Computed values

1. AlN, Ca<sub>Al</sub>–v<sub>N</sub> pair, charge +1, spin 1/2, about Cs symmetry, nucleus: Al with 3 N at 1.82 to 1.84 Å, 3.75 Å from the atom with the most spin: DD-PBE0 on HSE06 geometries quadrupole coupling eQVzz/h of ²⁷Al 25.7 MHz, net spin on the atom (in its Voronoi cell) 0.061 electrons